Compound  Method  Result
orthorhombic Sb2S3(100)/cubic BaF2(111) interface  r²SCAN+rVV10 with HSE06 band edges  band offset VBM(Sb2S3) − VBM(BaF2) 3.43 eV; band offset CBM(Sb2S3) − CBM(BaF2) -3.62 eV
tetragonal Ba2OTe(001)/cubic GeTe(110) interface  r²SCAN+rVV10  separation work 0.369 J/m²; shortest distance across the interface 2.86 Å; interfacial dipole -0.930 eV